Task: estimate the MS0 result for TaRu₄Al₃ in P4/mmm.
Answer: volume 13.8 Å³/atom

Task: estimate the PET-OMAD-S (machine-learned potential) result for Pd7Zn in Fm-3m.
Answer: volume 14.4 Å³/atom